At the a learned potential (on structures that it relaxed and DFT didn't) level, As₂CaO₆ (P3̄1m, No. 162) (ion: Li, by: interstitial, directions: 1) shows a lithium interstitial migration energy along the most favorable pathway (machine-learning potential) of 0.85 eV.